Computed values

When the silicon–lanthanum complex (Si_{Zr}–La_{Zr}) in monoclinic zirconium dioxide (P21/c, No. 14) is calculated with PBE0 (remark: the host may rearrange around La_Zr–Si_Zr(+2); the host may rearrange around La_Zr(+1)), the E_bind for (La_{Zr}-Si_{Zr}) (q = +2) from La_{Zr} (q = +1) + Si_{Zr} (q = +1) (> 0 is attractive) is 0.84 eV.

When the zirconium–chlorine complex (Zr_{Ga}–Cl_{O}) in monoclinic gallium(III) oxide is calculated with HSE06, the E_bind for (Cl_{O}-Zr_{Ga}) (q = +2) from Cl_{O} (q = +1) + Zr_{Ga} (q = +1) (> 0 is attractive) is -0.80 eV.

When the tantalum–magnesium complex (Ta_{Hf}–Mg_{Hf}) in o-hafnia (Pca21, No. 29) is calculated with r2SCAN (remark: the host may rearrange around Mg_Hf–Ta_Hf(+1); the host may rearrange around Mg_Hf(0)), the E_bind for (Mg_{Hf}-Ta_{Hf}) (q = +1) from Mg_{Hf} (q = 0) + Ta_{Hf} (q = +1) (> 0 is attractive) is 0.63 eV.

We ran r2SCAN on Sr on Hf's site next to W on Hf's site in HfZrO4 (Pc) (an ordered alloy) (remark: the host may rearrange around Sr_Hf–W_Hf(+3); the host may rearrange around Sr_Hf(+1)) and found that its E_bind for (Sr_{Hf}-W_{Hf}) (q = +3) from Sr_{Hf} (q = +1) + W_{Hf} (q = +2) (> 0 is attractive) is 0.20 eV.